formula & space group & functional & result \\
\hline
ZnCd2SeSTe & C2, monoclinic & Stillinger-Weber (force field) & modulus of rigidity (Hill average) 29.86 GPa; E_Hill 76.59 GPa; maximum phonon frequency at Γ (simulation cell) 405.5 cm-1; mixing energy relative to Cd2ZnS2Te and Cd2ZnSe2Te in the Imm2 structure 1.347 meV/atom; ν_VRH 0.283; polycrystalline longitudinal sound velocity 4.253 km s⁻¹ \\
Rb3BiF6 (rubidium bismuth fluoride) & R3, rhombohedral & vdW-DF-cx & modulus of rigidity (Hill average) 9.96 GPa; E_Hill 26.94 GPa; elastic stiffness c11 58.12 GPa; elastic stiffness c12 35.20 GPa; elastic stiffness c13 21.35 GPa; elastic stiffness c33 29.59 GPa \\